[PET-MAD-S 1.6 (machine-learned potential)] MgSc3Ag2 (P4/mmm): elastic tensor component C44 = 44.48 GPa, Poisson's ratio ν_H in the Hill approximation = 0.295, longitudinal wave velocity of the polycrystalline aggregate = 4.580 km/s, polycrystalline transverse sound velocity = 2.469 km/s, Debye temperature from elastic constants = 297.4 K
[r²SCAN] CsMgAgS2 (Cmme), +3% biaxial strain in the (010) plane, other dimensions held: lowest zone-centre optic mode frequency (negative when imaginary) = 26.08 cm-1
[r²SCAN] Lu2PdZnO6 (R-3): m_h* (harmonic average over directions) = 1.647 m_0, maximum zone-centre phonon frequency ω_max of the modelled cell = 633.9 cm-1
[MACE-MPA-0 (machine-learned potential)] V2W3C2N3 (P-6m2) (remark: without LO-TO splitting): ω_max(Γ) = 533 cm-1